First-principles data

amorphous In-Zn oxide (In:Zn = 1:1), In atom (neighbours O at 2.14, 2.16, 2.19, 2.30, 2.37 and 2.40 Å; nearest metal Zn at 3.27 Å; 4.62 Å from the defect) at an O vacancy (charge +1; the missing O was bonded to 2 In and 1 Zn; nearest metals In at 1.9 Å, In at 2.0 Å, Zn at 2.1 Å, Zn at 3.4 Å and Zn at 3.4 Å); LAK on r²SCAN geometries (remark: a learned potential made the glass; it may ionize in a larger cell; this form is never the stable one in HSE06); N_s↑ − N_s↓ in the atom's PAW sphere 0.003 electrons; n_p↑ − n_p↓ within the atomic PAW sphere 0.000 electrons; n_d↑ − n_d↓ in the atom's PAW sphere 0.000 electrons
amorphous Ga-Zn-O with Ga:Zn = 1:1, O atom (neighbours Ga at 1.83 Å (which has 3 O), Ga at 1.85 Å (4 O), Zn at 1.91 Å (4 O); 2.95 Å from the defect) at an O vacancy (charge +1; the missing O was bonded to 1 Ga and 2 Zn; nearest metals Ga at 1.8 Å, Zn at 2.1 Å, Zn at 2.2 Å, Ga at 2.9 Å and Ga at 3.3 Å); HSE06 on r²SCAN geometries (remark: a learned potential made the glass; this form is never the stable one in HSE06); N_s↑ − N_s↓ in the atom's PAW sphere 0.012 electrons; n_p↑ − n_p↓ within the atomic PAW sphere 0.045 electrons
a-In–Ga–Zn–O with cation ratio In:Ga:Zn = 1:2:1, In atom (neighbours O at 2.10, 2.12, 2.16, 2.19, 2.20 and 2.23 Å; nearest metal Ga at 2.92 Å; 4.33 Å from the defect) at an O vacancy (charge +1; the missing O was bonded to 1 In and 2 Ga; nearest metals In at 1.7 Å, Ga at 2.0 Å, Ga at 2.0 Å, Ga at 3.6 Å and Ga at 3.8 Å); LAK on r²SCAN geometries (remark: a learned potential made the glass; this form is never the stable one in HSE06); N_s↑ − N_s↓ in the atom's PAW sphere 0.002 electrons; n_p↑ − n_p↓ within the atomic PAW sphere -0.001 electrons; n_d↑ − n_d↓ in the atom's PAW sphere 0.001 electrons
a-In–Ga–Zn–O with cation ratio In:Ga:Zn = 2:3:1, H atom (neighbours Ga at 1.54 Å (which has 3 O); nearest O at 2.24 and 2.62 Å) at an O vacancy holding one H (charge 0; as H on metal; the missing O was bonded to 2 Ga and 1 Zn; nearest metals Zn at 2.1 Å, In at 2.1 Å, In at 2.5 Å, Ga at 3.2 Å and Ga at 3.6 Å); HSE06 on r²SCAN geometries (remark: a learned potential made the glass; this form is never the stable one in HSE06); N_s↑ − N_s↓ in the atom's PAW sphere 0.001 electrons
low-density a-InGaZnO₄ model with ρ = 5.24 g·cm⁻³, In atom (neighbours O at 2.01, 2.06, 2.06 and 2.15 Å; nearest metal Zn at 3.00 Å; 5.1 Å from the defect) at an O vacancy (charge +1; the missing O was bonded to 2 Ga and 2 Zn; nearest metals Ga at 1.7 Å, Ga at 1.9 Å, Zn at 2.5 Å, Zn at 3.3 Å and Zn at 3.7 Å); LAK on r²SCAN geometries (remark: a learned potential made the glass; this form is never the stable one in HSE06); N_s↑ − N_s↓ in the atom's PAW sphere 0.005 electrons; n_p↑ − n_p↓ within the atomic PAW sphere 0.005 electrons; n_d↑ − n_d↓ in the atom's PAW sphere 0.001 electrons
amorphous In-Ga-Zn oxide (In:Ga:Zn = 3:2:1), In atom (neighbours O at 2.04, 2.09, 2.20, 2.21 and 2.27 Å; nearest metal Ga at 3.01 Å; 4.7 Å from the defect) at interstitial H (charge 0; as H on metal; nearest metals Zn at 1.7 Å, Ga at 2.5 Å, In at 2.8 Å, Ga at 2.9 Å and In at 2.9 Å); r2SCAN (remark: a learned potential made the glass; this form is never the stable one in HSE06); N_s↑ − N_s↓ in the atom's PAW sphere 0.001 electrons; n_p↑ − n_p↓ within the atomic PAW sphere 0.002 electrons; n_d↑ − n_d↓ in the atom's PAW sphere 0.001 electrons
a-In–Ga–Zn–O with cation ratio In:Ga:Zn = 2:1:1, O atom (neighbours Zn at 1.94 Å (which has 4 O), Zn at 1.97 Å (4 O), In at 2.19 Å (5 O), In at 2.32 Å (6 O); 2.53 Å from the defect) at an O vacancy holding two H (charge +1; as two H on metals; the missing O was bonded to 1 In, 1 Ga and 2 Zn; nearest metals In at 1.8 Å, Zn at 2.2 Å, Zn at 2.2 Å, Ga at 2.3 Å and Zn at 3.5 Å); HSE06 on r²SCAN geometries (remark: a learned potential made the glass; the structure isn't a minimum in HSE06; this form is never the stable one in HSE06); N_s↑ − N_s↓ in the atom's PAW sphere 0.004 electrons; n_p↑ − n_p↓ within the atomic PAW sphere 0.129 electrons
amorphous In-Zn-O with In:Zn = 1:2, Zn atom (neighbours O at 2.00, 2.02, 2.16, 2.25 and 2.25 Å; H at 1.77 Å; nearest metal Zn at 2.88 Å; 1.77 Å from the defect) at an O vacancy holding two H (charge +1; as two H on metals; the missing O was bonded to 2 In and 2 Zn; nearest metals Zn at 1.9 Å, In at 2.1 Å, In at 2.3 Å, Zn at 3.0 Å and Zn at 3.4 Å); HSE06 on r²SCAN geometries (remark: a learned potential made the glass; this form is never the stable one in HSE06); N_s↑ − N_s↓ in the atom's PAW sphere -0.004 electrons; n_p↑ − n_p↓ within the atomic PAW sphere 0.005 electrons; n_d↑ − n_d↓ in the atom's PAW sphere 0.052 electrons
a-In–Ga–Zn–O with cation ratio In:Ga:Zn = 3:1:1, In atom (neighbours O at 2.04, 2.21, 2.21, 2.23 and 2.29 Å; H at 1.90 Å; nearest metal In at 3.02 Å; 1.9 Å from the defect) at an O vacancy holding one H (charge 0; as H on metal; the missing O was bonded to 3 In; nearest metals In at 1.9 Å, In at 2.1 Å, In at 2.5 Å, Zn at 2.6 Å and In at 3.6 Å); HSE06 on r²SCAN geometries (remark: a learned potential made the glass; this form is never the stable one in HSE06); N_s↑ − N_s↓ in the atom's PAW sphere 0.006 electrons; n_p↑ − n_p↓ within the atomic PAW sphere 0.008 electrons; n_d↑ − n_d↓ in the atom's PAW sphere 0.004 electrons
am-Ga₂O₃, O atom (neighbours Ga at 1.78 Å (which has 3 O), Ga at 1.92 Å (5 O), Ga at 1.94 Å (5 O); 3.02 Å from the defect) at an O vacancy holding one H (charge 0; as H on metal; the missing O was bonded to 3 Ga; nearest metals Ga at 1.1 Å, Ga at 1.8 Å, Ga at 3.0 Å, Ga at 3.5 Å and Ga at 3.7 Å); r2SCAN (remark: a learned potential made the glass; this form is never the stable one in HSE06); N_s↑ − N_s↓ in the atom's PAW sphere 0.005 electrons; n_p↑ − n_p↓ within the atomic PAW sphere 0.070 electrons
amorphous In-Ga-O with In:Ga = 1:5, In atom (neighbours O at 2.00, 2.08, 2.08, 2.09 and 2.64 Å; nearest metal Ga at 3.10 Å; 6.16 Å from the defect) at an O vacancy (charge +1; the missing O was bonded to 3 Ga; nearest metals Ga at 1.7 Å, Ga at 2.7 Å, Ga at 2.7 Å, Ga at 3.2 Å and Ga at 3.3 Å); r2SCAN (remark: a learned potential made the glass; this form is never the stable one in HSE06); N_s↑ − N_s↓ in the atom's PAW sphere 0.001 electrons; n_p↑ − n_p↓ within the atomic PAW sphere 0.000 electrons; n_d↑ − n_d↓ in the atom's PAW sphere 0.000 electrons
amorphous In-Ga-Zn oxide (In:Ga:Zn = 1:3:2), In atom (neighbours O at 2.06, 2.07, 2.07, 2.24 and 2.36 Å; nearest metal Ga at 3.05 Å; 3.46 Å from the defect) at an O vacancy (charge +1; the missing O was bonded to 1 In, 1 Ga and 1 Zn; nearest metals Ga at 1.7 Å, Zn at 2.0 Å, In at 2.5 Å, Ga at 3.1 Å and In at 3.5 Å); r2SCAN (remark: a learned potential made the glass; this form is never the stable one in HSE06); N_s↑ − N_s↓ in the atom's PAW sphere -0.001 electrons; n_p↑ − n_p↓ within the atomic PAW sphere -0.002 electrons; n_d↑ − n_d↓ in the atom's PAW sphere 0.000 electrons
a-In–Ga–Zn–O with cation ratio In:Ga:Zn = 1:1:4, Zn atom (neighbours O at 1.91, 1.98 and 2.06 Å; nearest metal Zn at 2.86 Å; 1.83 Å from the defect) with the most spin in its sphere at an O vacancy (charge +1; the missing O was bonded to 4 Zn; nearest metals Zn at 1.8 Å, Zn at 1.9 Å, Zn at 2.0 Å, Zn at 2.3 Å and Ga at 3.5 Å); HSE06 on r²SCAN geometries (remark: a learned potential made the glass; this form is never the stable one in HSE06); N_s↑ − N_s↓ in the atom's PAW sphere 0.053 electrons; n_p↑ − n_p↓ within the atomic PAW sphere 0.056 electrons; n_d↑ − n_d↓ in the atom's PAW sphere 0.002 electrons
amorphous In-Zn-O with In:Zn = 1:5, In atom (neighbours O at 2.05, 2.06, 2.10, 2.22 and 2.42 Å; nearest metal Zn at 2.92 Å; 4.22 Å from the defect) at interstitial H (charge 0; as H on metal; nearest metals Zn at 1.7 Å, Zn at 1.7 Å, Zn at 2.4 Å, Zn at 2.5 Å and Zn at 2.9 Å); r2SCAN (remark: a learned potential made the glass; the structure isn't a minimum in HSE06; this form is never the stable one in HSE06); N_s↑ − N_s↓ in the atom's PAW sphere -0.001 electrons; n_p↑ − n_p↓ within the atomic PAW sphere 0.000 electrons; n_d↑ − n_d↓ in the atom's PAW sphere 0.001 electrons
amorphous In-Ga-Zn oxide (In:Ga:Zn = 4:2:3), In atom (neighbours O at 2.05, 2.08, 2.11, 2.20 and 2.22 Å; H at 2.18 Å; nearest metal Ga at 3.23 Å; 2.18 Å from the defect) at interstitial H (charge 0; as H on metal; nearest metals In at 2.0 Å, In at 2.2 Å, Ga at 2.3 Å, In at 2.5 Å and In at 3.3 Å); r2SCAN (remark: a learned potential made the glass; this form is never the stable one in HSE06); N_s↑ − N_s↓ in the atom's PAW sphere -0.006 electrons; n_p↑ − n_p↓ within the atomic PAW sphere -0.007 electrons; n_d↑ − n_d↓ in the atom's PAW sphere 0.002 electrons
amorphous In-Ga-O with In:Ga = 3:1, In atom (neighbours O at 2.11, 2.12, 2.14, 2.19 and 2.20 Å; nearest metal Ga at 2.91 Å; 2.12 Å from the defect) at an O vacancy (charge +1; the missing O was bonded to 1 In and 2 Ga; nearest metals Ga at 1.7 Å, In at 2.1 Å, Ga at 2.1 Å, Ga at 3.2 Å and In at 3.2 Å); r2SCAN (remark: a learned potential made the glass; this form is never the stable one in HSE06); N_s↑ − N_s↓ in the atom's PAW sphere 0.016 electrons; n_p↑ − n_p↓ within the atomic PAW sphere 0.027 electrons; n_d↑ − n_d↓ in the atom's PAW sphere 0.018 electrons